Computed values

[DFT (r2SCAN)] 2H-MoS2 (P63/mmc), interstitial H, 2H polytype, at the measured lattice, charge +1 (remark: such values missed their lab check, which had only other elements): initial-state S 2p binding-energy shift from the perfect crystal (one atom 4.3 Å from the defect's centre) = 0.44 eV